{"compound": "Lu2SbO3Br3", "space_group": "C2/m", "method": "r2SCAN+D4", "volume [Å³/atom]": 20.0}
{"compound": "Cs2MnFeH6", "space_group": "I4/mmm", "method": "r²SCAN", "volume [Å³/atom]": 14.7}
{"compound": "ScNb3O6", "space_group": "R-3", "method": "GGA-PBE", "volume [Å³/atom]": 13.8}
{"compound": "HgZrTe2", "space_group": "P63/mmc", "method": "r²SCAN", "volume [Å³/atom]": 32.8}